formula & space group & method & volume [Å³/atom] \\
\hline
Ga2PSb & R3m & GGA-PBEsol & 24.2 \\